{"compound": "tetragonal Al2GeTe", "space_group": "I-42d", "method": "the Wannier-Mott model (on r²SCAN's masses and permittivity)", "remark": "by the Wannier-Mott model", "calculated binding energy of the exciton associated with the optical gap [eV]": 0.02}
{"compound": "orthorhombic Au3Rb4Br", "space_group": "Cmcm", "method": "the Wannier-Mott model (on r²SCAN's masses and permittivity)", "remark": "by the Wannier-Mott model", "calculated binding energy of the exciton associated with the optical gap [eV]": 0.20}
{"compound": "zinc-blende beryllium telluride", "method": "the Wannier-Mott model (on r²SCAN's masses and permittivity)", "remark": "by the Wannier-Mott model", "calculated binding energy of the exciton associated with the optical gap [eV]": 0.05}